DFT results

InGaAl2O6 [Cm, no. 8], (010) biaxial strain, ε = +1.5% | DFT (PBEsol) | hole effective mass (harmonic mean over directions) 2.801 m_e | strain-induced change in total energy 4.742 meV atom⁻¹ | average in-plane normal stress (+ tensile, − compressive) 4.924 GPa
KLaMg2O4 [P4/mmm, no. 123], (001) biaxial strain, ε = +3% | DFT (PBEsol) (remark: doubtful) | hole effective mass (harmonic mean over directions) 1.558 m_e | strain-induced change in total energy 23.52 meV atom⁻¹
KLaTi2O6 [Amm2, no. 38], [100], [001] shear strain component = +3.38% | PBEsol+U | hole effective mass (harmonic mean over directions) 1.253 m_e
α-magnesium sulfate, (001) plane strained biaxially by -1.5%, remaining dimensions unchanged | rev-vdW-DF2 | hole effective mass (harmonic mean over directions) 1.935 m_e